Calculated properties

Q: What does optB86b-vdW give for rock-salt TaN (remark: doubtful: it includes the strain energy of another functional's geometry)?
A: The formation energy per atom is -1.05 eV atom⁻¹.
Experiment gives TaN (phase not stated) a formation enthalpy of -59 kcal/mol (298 K).